DFT-r2SCAN gives Mg4VO5 in R-3m a density of 4.04 g/cm³, an energy above competing phases of 4 meV/atom and a cohesive energy of 5.40 eV/atom.

DFT-r2SCAN predicts that Sr5CdPb3 in P63/mcm has a density of 6.01 g/cm³, an energy above competing phases of 71 meV/atom, a cohesive energy of 2.65 eV/atom and a states at Fermi level of 0.77 per eV per atom.

DFT-r2SCAN gives Co7Pt in P4/mmm a density of 10.95 g/cm³, a cohesive energy of 4.88 eV/atom and a states at Fermi level of 0.626 per eV per atom.

DFT-r2SCAN predicts that GeLi₂Ni in F-43m, #216 has a density of 5.00 g/cm³, an energy above competing phases of 3 meV/atom, a cohesive energy of 3.27 eV/atom and a states at Fermi level of 0.41 per eV per atom.

DFT-r2SCAN gives Fe2CrSe4 in P-1 a density of 5.78 g/cm³ and a cohesive energy of 3.76 eV/atom.

r2SCAN+rVV10 predicts that ClH₃LiN in P2₁, #4 has a density of 1.44 g/cm³, an energy above competing phases of -25 meV/atom and a cohesive energy of 3.43 eV/atom.

DFT-r2SCAN gives Be₂CrN₄Zn in Pc, #7 a density of 4.35 g/cm³, an energy above competing phases of 109 meV/atom and a cohesive energy of 4.60 eV/atom.

DFT-r2SCAN gives CeRh₆Sb in Fm-3m, #225 a density of 11.66 g/cm³, an energy above competing phases of -1 meV/atom, a cohesive energy of 5.36 eV/atom and a states at Fermi level of 0.59 per eV per atom.

r2SCAN+rVV10 gives KOH·4H2O in P1 a density of 1.74 g/cm³, an energy above competing phases of 22 meV/atom and a cohesive energy of 3.57 eV/atom.

DFT-r2SCAN gives As₂Na₂Ni in Cmcm, #63 a density of 4.05 g/cm³ and a cohesive energy of 2.98 eV/atom.

rev-vdW-DF2 predicts that Si3I4Cl4 in C2 has a density of 3.07 g/cm³.

DFT-PBE gives monoclinic AlNbO₄ a density of 4.22 g/cm³, an energy above competing phases of -29 meV/atom and a cohesive energy of 6.65 eV/atom.

r2SCAN+U predicts that MnNb₂O₆ in R3, #146 has a density of 4.91 g/cm³. Experiment gives MnNb2O6 (columbite, Pbcn) a density of 5.316 g/cm³ (X-ray density).

DFT-PBE predicts that Pr3Co11B4 in P6/mmm has a density of 8.26 g/cm³, an energy above competing phases of 34 meV/atom and a states at Fermi level of 0.90 per eV per atom.

DFT-r2SCAN predicts that Gd2Ru3Ge5 in Ibam has a density of 9.20 g/cm³, an energy above competing phases of -36 meV/atom, a cohesive energy of 5.29 eV/atom and a states at Fermi level of 0.14 per eV per atom.

r2SCAN+rVV10 gives NaOH·2H₂O in P4mm, #99 a density of 1.71 g/cm³, an energy above competing phases of 28 meV/atom and a cohesive energy of 3.57 eV/atom.

DFT-PBE gives Cs₂Te in I4₁/amd, #141 a density of 2.55 g/cm³ and a cohesive energy of 2.22 eV/atom. Experimentally, Cs2Te (Pnma) has a density of 4.3 g/cm³ (pycnometric).

DFT-r2SCAN predicts that Ir₅Mg₄Tm in P4/m, #83 has a density of 13.11 g/cm³, an energy above competing phases of 60 meV/atom and a states at Fermi level of 0.38 per eV per atom.

DFT-r2SCAN predicts that As₄Li₂Mg₂Mn₃ in I-42m, #121 has a density of 3.94 g/cm³ and a cohesive energy of 3.18 eV/atom.

r2SCAN+rVV10 predicts that α-Sr3(PO4)2 in R-3m has a density of 4.59 g/cm³, an energy above competing phases of -63 meV/atom and a cohesive energy of 5.97 eV/atom. In experiments on it, the density is 4.53 g/cm³ (trigonal).

DFT-r2SCAN gives B₃Ir₃Ru₄ in P6₃mc, #186 a density of 14.45 g/cm³, an energy above competing phases of 140 meV/atom, a cohesive energy of 6.60 eV/atom and a states at Fermi level of 0.99 per eV per atom.

DFT-r2SCAN predicts that CuEuFS in P4/nmm, #129 has a density of 6.78 g/cm³, an energy above competing phases of 56 meV/atom and a cohesive energy of 4.73 eV/atom.

DFT-r2SCAN predicts that LiGaVO4 in C2 has a density of 4.48 g/cm³ and a cohesive energy of 5.26 eV/atom.

DFT-r2SCAN predicts that Mn3Sb2As in Cmcm has a density of 6.63 g/cm³, an energy above competing phases of 17 meV/atom, a cohesive energy of 3.23 eV/atom and a states at Fermi level of 0.42 per eV per atom.